* regular Si atom (as a self-trapping site) near the interface of SiO2 on Si(001) (model 3), 3.4 Å into the amorphous SiO2 from interface 2, at a site bonded to 4 O, Fermi level at the VBM of Si: HSE06 hybrid DFT (remark: one site in one model; not checked against measurements) formation energy for charge 0 with the neutral as-built site as zero 0.00 eV